First-principles data

1. amorphous InGaZnO4 (cooled at 270 K/ps), Ga atom (bonded to 5 O; 3.32 Å from the defect) at interstitial H (charge -1; as H on metal; nearest metals Ga at 1.6 Å, Zn at 2.5 Å, Zn at 2.8 Å, Ga at 3.1 Å and Ga at 3.2 Å): HSE06 on r2SCAN geometries (remark: such values missed their lab check; a learned potential made the glass; usually not the lowest form at this charge) ⁷¹Ga quadrupolar coupling constant C_Q -12.2 MHz
2. reaction Ru(cymene)(chd)* → Ru(cyclo[C(C(CH3)2)CHCHC(CH3)CHCH])(chd)* + H* on Ru(0001), chd: 1,3-cyclohexadiene, cymene: p-cymene: rev-vdW-DF2 C–H distance in the transition state, breaking bond 1.48 Å, modulus of the imaginary harmonic frequency of the transition structure on a rigid slab 831 cm⁻¹, Bader charge on the adsorbate in the transition state (net) -0.22 e, ZPE(TS) − ZPE(reactant state) -0.13 eV
3. m-hafnium dioxide, Si–O defect pair (Si$_{\mathrm{Hf}}$–O$_{\mathrm{i}}$), charge 0, on the O site with 4 Hf at 2.14 to 2.25 Å, atom: O with 3 Hf at 2.03 to 2.07 Å and 1 O at 2.28 Å, 2.3 Å from the defect: PBEsol ΔSCF on r2SCAN geometries (remark: such values missed their lab check) oxygen 1s core-electron binding energy minus its value at the same site in the defect-free lattice -0.70 eV, O 1s XPS chemical shift vs. the mean of all oxygen sites in the defect-free crystal -0.47 eV
4. amorphous SiO$_{2}$ surface bearing 4.1 OH groups per nm², reaction O-H* + MoOF4 → O-MoOF3* + HF at a full inhibitor layer of bis(dimethylamino)dimethylsilane (bound by SiMe2(NMe2)2 + H* → SiC4H12N* + C2H7N; 2.1 per nm²), A = 1.45 nm², P = 10 Pa: transition-state theory on optB88-vdW//r2SCAN+rVV10 (remark: not checked against measurements; one patch of a glass that a learned potential made; the slab has a lower form; with estimated vibrations) log₁₀ of the net reaction rate per surface site (s⁻¹) at 250 °C, side reactions ignored -2.4, log₁₀ of the net reaction rate per surface site (s⁻¹) at 400 °C, side reactions ignored -2.1, log₁₀ of the net reaction rate per surface site (s⁻¹) at 550 °C, side reactions ignored -1.8
5. MeOH adsorbed on Si(100)-(2×1), with one F on each dimer atom, coverage 0.85 × 10¹⁴ cm⁻², molecular state: ωB97M-V//r2SCAN+rVV10 (remark: not checked against measurements) E$_{ads}$ (negative for stable adsorption) -0.60 eV
6. amorphous Ta$_{2}$O$_{5}$ surface bearing 4.7 OH groups per nm², HfCl4 adsorbed on a full inhibitor layer of (dimethylamino)trimethylsilane (bound by SiMe3(NMe2) + H* → SiC3H9* + C2H7N; 3.9 per nm²), less one molecule per cell,, simulation cell cross-section 1.27 nm²: ωB97M-V//r2SCAN+rVV10 (remark: not checked against measurements; one patch of a glass that a learned potential made; the slab has a lower form) adsorption energy for molecular (undissociated) adsorption, negative if favorable -0.98 eV
7. Mo(110) (clean surface), reaction MoO2Cl2 → MoO2Cl* + Cl* at a full inhibitor layer of bis(dimethylamino)dimethylsilane (bound by SiMe2(NMe2)2 → SiC6H17N2* + ½ H2; 2.0 per nm²), simulation cell cross-section 1.54 nm²: optB88-vdW//r2SCAN+rVV10 (remark: not checked against measurements; the inhibitors move aside, over an unknown barrier; the top may be a constrained point on the way into the layer) E$_{TS}$ − E(separated reactants) -1.27 eV